Formula	Symmetry	System	Theory	Result	expt.
trigonal CoPtNi	P3m1	-	SevenNet-0 (machine-learned potential)	G_Hill 75.92 GPa; Hill-averaged Young's modulus 206.5 GPa; elastic tensor component C11 379.8 GPa; elastic tensor component C12 200.2 GPa; elastic tensor component C13 162.5 GPa; elastic tensor component C33 402.8 GPa	-
Cd2SSe	P3m1	(11-20) surface, 4.2 Å film	HSE06@PBE	calculated electronic band gap 3.1 eV	-
In2O3	Pbcn	(010) surface, 11.2 Å film	DFT (PBEsol)	VBM depth below vacuum 6.3 eV	In2O3 (Ia-3): ionisation energy 8.15 eV
(100) tetragonal TaSiAs surface	P4/nmm	3.5 Å slab	DFT (PBE)	work function Φ 4.8 eV	-
SnTe2	-	sheet	revPBE	work function Φ 5.1 eV	-
FeAs2	Pnnm	Co substituting for Fe, 1 in 8	DFT-LDA	net spin magnetic moment per cell 0.956 μB; maximum local spin moment 0.396 μB	-
(0001) α-titanium surface	-	13.9 Å slab	DFT (PBE)	work function Φ 4.4 eV	work function 4.45 eV (hcp, (0001) face)
CdI2-type platinum diselenide	-	ultrathin sheet, N = 5 layers	DFT (PBEsol)	electronic DOS in a window of about ±0.2 eV centered on the Fermi energy 0.211 states/eV per atom	-
LiOH	P4/nmm	sheet, 3 layers	PBE+D3(BJ)	energy of cleavage 0.5 J/m2	-
(110) tetragonal FeCoNi2 surface	P4mm	6.9 Å slab	DFT-LDA	electronic DOS in a window of about ±0.2 eV centered on the Fermi energy 1.260 states/eV per atom; spin polarisation in the vicinity of the Fermi level -65.19 %; maximum local spin moment 2.912 μB	-
CsCl-type CsBr	Pm-3m	-	DFT (PBE)	cell volume per atom 42 Å³ per atom	-
SnCrTe3	-	ultrathin sheet	PW91	maximum local spin moment 3.444 μB	-
magnesium sulphide (MgS)	-	(001) surface slab, thickness ~10 Å, Mn replacing the outermost Mg atoms	DFT (PBEsol)	electronic DOS in a window of about ±0.2 eV centered on the Fermi energy 0.108 states/eV per atom; spin polarisation in the vicinity of the Fermi level -10.18 %; maximum local spin moment 4.149 μB	-
NbC	-	(110) film, about 13 Å thick, with W for the outermost Nb	RPBE	work function Φ 4.6 eV	-
Ta2NbSnTe4Se4	-	ultrathin sheet	DFT (PBEsol)	calculated electronic band gap 0.0 eV	-
(110) tetragonal HfTiN2 surface	P4/mmm	8.8 Å slab	DFT (PBE)	work function Φ 2.3 eV	-